{"compound": "gas-phase reaction BHBr2 → BHBr + Br", "method": "PBE0-D3(BJ)", "B-Br bond distance to the departing ligand in the reactant complex [Å]": 1.889, "total WMBO to the leaving ligand": 1.30, "relaxed force constant of the bond that breaks [N/m]": 299, "Bader fragment charge of the leaving ligand before dissociation [e]": -0.59, "non-ZPE-corrected dissociation energy to fragments in their unrelaxed geometries [kJ/mol]": 448}